DFT results

Formula & Case & Method & Remark & Shortest adsorbate–surface C–Hf distance [Å] & Shortest adsorbate–surface F–Hf distance [Å] & Shortest adsorbate–surface C–O distance [Å] & Largest change in C–F bond distance upon adsorption [Å] \\
\hline
amorphous HfO$_2$ bearing 6.7 OH per nm², with adsorbed CF$_2$ & molecular adsorption, coverage 0.84 nm⁻² & r2SCAN+rVV10 & partly dissociated, with a bond stretched by over 18%; one small patch, and a learned potential made the glass; at best metastable, as a reacted form is lower in r2SCAN+rVV10; a bond of the surface opens & 2.34 & 2.29 & 1.35 & 0.237 \\